Crystal  Symmetry  Case  Theory  Result
SrFe3NiP12  R-3  -  r²SCAN  bulk modulus 153 GPa
Ca$_{7}$Si$_{2}$Bi$_{2}$  R-3m, rhombohedral  -  r²SCAN  rigidity modulus 21 GPa; modulus of elasticity in tension 53 GPa
LiGa4As3Te2  I-4m2  -  r2SCAN+rVV10  calculated minimum direct energy gap 1.03 eV
ZnIrSbS$_{2}$  Pca2$_{1}$, orthorhombic  -  r2SCAN+rVV10  mean atomic volume 18.6 Å3/atom
Bi$_{7}$Ga$_{2}$O$_{11}$  Aem2, orthorhombic  wavelength: 555, thickness: 200  r2SCAN, from the optical spectrum  ω$_{p}$,intra 2.41 eV
YFe$_{3}$IrAs$_{12}$  R-3, rhombohedral  -  r²SCAN  total magnetic moment per atom 0.00 Bohr magnetons per atom
Mg$_{3}$MnO$_{4}$  Pm-3m, cubic  -  r2SCAN+U  total magnetic moment per atom 0.00 Bohr magnetons per atom
Ti$_{3}$Rh$_{5}$B$_{2}$  P4/mbm, tetragonal  -  r²SCAN  mean atomic volume 12.8 Å3/atom
Ba2Ca2Zn3As3F5  P4/nmm  -  r²SCAN  bulk modulus 63 GPa
Ca$_{2}$ScTaO$_{6}$  P-1, triclinic  -  r²SCAN  rigidity modulus 97 GPa; modulus of elasticity in tension 243 GPa
BaIr$_{2}$As$_{2}$  I4/mmm, tetragonal  (105) surface plane  r²SCAN  γ$_{surf}$ 0.72 J/m^2
BiRuF6  R-3  -  r²SCAN  E$_{form}$ -2.16 eV per atom
GaSn$_{9}$  I-4, tetragonal  wavelength: 633, thickness: 10  r²SCAN  smallest eigenvalue of the plasma frequency tensor 3.28 eV; intermediate principal plasma energy normalized to the largest 0.99; transparency bandwidth above the lowest plasmon energy 0.00 eV; reflectivity R(λ = 633 nm) 39 %; plasmonic figure of merit −ε′/ε″ at 633 nm 0.00; L* 69
SrLa2O4  Fd-3m  -  HSE06  HSE06 BTE lattice thermal conductivity κ$_{L}$ in the best-conducting direction at 300 K 7.82 W m-1 K-1
Sc$_{3}$CN  P3m1, trigonal  -  r²SCAN  rigidity modulus 67 GPa; modulus of elasticity in tension 168 GPa
RaTe  Fm-3m  -  r²SCAN  density 6.13 g/cm³; formation energy ΔE$_{cp}$ relative to the most competing phases -299 meV per atom; crystal binding energy relative to isolated atoms 3.87 eV per atom